Simulation summary

crystal, space group, functional, result
Sr2PdSi (strontium palladium silicide), R3m, r2SCAN+rVV10, 11 component of the elastic stiffness tensor in Voigt notation 65.1 GPa; 12 component of the elastic stiffness tensor in Voigt notation 26.3 GPa; 13 component of the elastic stiffness tensor in Voigt notation 8.1 GPa; 33 component of the elastic stiffness tensor in Voigt notation 36.1 GPa; 44 component of the elastic stiffness tensor in Voigt notation 3.7 GPa; 14 component of the elastic stiffness tensor in Voigt notation 1.7 GPa
GeLa2NiO6, P21/c, r2SCAN+U, 44 component of the elastic stiffness tensor in Voigt notation 79.4 GPa; 55 component of the elastic stiffness tensor in Voigt notation 91.3 GPa; 66 component of the elastic stiffness tensor in Voigt notation 78.8 GPa; 15 component of the elastic stiffness tensor in Voigt notation -1.4 GPa; 25 component of the elastic stiffness tensor in Voigt notation 7.1 GPa; 35 component of the elastic stiffness tensor in Voigt notation -8.0 GPa